Computed values

Calculations on a Ge substitutional on B (GeB) in cubic boron arsenide in F-43m with HSE06 (remark: further charges may be stable) yield a (+/0) charge transition level above the VBM of 1.79 eV and a (+/0) charge transition level below the CBM of 0.04 eV.
With r2SCAN, we obtain for the (010) surface of Sc3Se4 in Cmmm (ending in half a plane of ScSe2 over Sc2Se2) a displacement of surface scandium atoms away from the middle of the slab of -0.15 Å and a displacement of surface selenium atoms away from the middle of the slab of 0.01 Å.
With r2SCAN, we obtain for a LaNi2Si(10-14) slab in R-3m (Ni termination above LaSi) a displacement of surface nickel atoms away from the middle of the slab of -0.34 Å.
Calculations on a S vacancy (VS) in ZnIn2Se2S2 in P1 (Wyckoff site 1a, x = 0.62, y = 0.09, z = 0.75) with r2SCAN+rVV10 with HSE06 band edges yield a zero-phonon line energy E_ZPL for capture of an electron by the defect with charge +2 of 1.30 eV, a Franck–Condon shift for electron capture at charge +2 of 1.19 eV, a ⟨ħω⟩ (e⁻ capture, initial q = +2) of 12 meV, a lower bound to the Huang-Rhys S factor for electron capture at a centre in charge state +2 of 102.7 and a classical barrier for nonradiative electron capture in the +2 charge state of 0.00 eV.
With r2SCAN with HSE06 band edges, we obtain for a Ti-on-Pb antisite defect (TiPb) in PbTi2O6 in C2/m (in equilibrium with the host's decomposition products) (remark: further charges may be stable) a formation energy at the VBM for charge state +4 of -3.63 eV, a formation energy at the VBM for charge state +1 of 0.29 eV, a formation energy at the VBM for charge state 0 of 1.22 eV, a formation energy at the VBM for charge state -1 of 3.54 eV and a formation energy at the VBM for charge state -2 of 4.91 eV.
With r2SCAN with HSE06 band edges, we obtain for a Ni substitutional on Cu (NiCu) in bismuth copper oxyselenide in P4/nmm a (+/0) charge transition level above the VBM of 0.88 eV, a (+/0) charge transition level below the CBM of 0.25 eV, a (0/-) charge transition level above the VBM of 1.08 eV and a (0/-) charge transition level below the CBM of 0.05 eV.
With r2SCAN with HSE06 band edges, we obtain for interstitial H in Sr2MgMoO6 in I4/m (remark: further charges may be stable) an emission FWHM at room temperature for hole capture in charge state 0 of 0.64 eV.
Calculations on the (101) surface of marcasite-type RuTe2 in Pnnm (ending in Te over Ru, from the bulk band edges) with r2SCAN yield a CBM depth below vacuum of 4.16 eV.
Calculations on Sr vacancy in Sr2GaSiP in P21/m (site 2e at 0.18 0.25 0.4) with r2SCAN+rVV10 with HSE06 band edges (remark: further charges may be stable) yield a (0/2-) charge transition level above the VBM of 0.34 eV and a (0/2-) charge transition level below the CBM of 0.10 eV.
Calculations on a ScV2O6(0 1 0) slab in Cm (ScV2O6 termination above ScV2O6) with r2SCAN+U yield a displacement of surface vanadium atoms away from the middle of the slab of -0.02 Å and a displacement of surface scandium atoms away from the middle of the slab of -0.42 Å.
Calculations on a wurtz-stannite AgCd2GaSe4(1 1 0) slab (Ag termination above Se, from the bulk band edges) with HSE06 yield an E_vac − E_VBM of 6.10 eV.
Calculations on a Ba vacancy (VBa) in barylite-1O (BaBe2Si2O7) with r2SCAN with HSE06 band edges yield an unpaired-spin count for q = -1 of 1 and an unpaired-spin count for q = -2 of 0.00.
With r2SCAN with HSE06 band edges, we obtain for a W substitutional on Zn (WZn) in sphalerite zinc selenide an emission FWHM at room temperature for hole capture in charge state +1 of 0.36 eV.
Calculations on Te migration by the vacancy mechanism in SiC (4H, on Si's site, paired with a vacancy of Si, charge +1, unpaired electrons: 1) with HSE06 (remark: this method missed its lab check) yield a barrier height for (0 0 1) in-plane migration of 6.12 eV.
With r2SCAN, we obtain for the (10-14) surface of ilmenite CdSnO3 in R-3 (ending in O over 2 O) a theoretical surface electronic gap of 1.34 eV.
Calculations on an AuO(1 1 -1) slab in C2/c (O termination above 3 Au and, on the other side, O termination above Au) with r2SCAN yield an average surface energy of the two slab faces of 0.77 J/m2 and a half the trace of the mean surface stress tensor (tensile positive) of 1.2 N/m.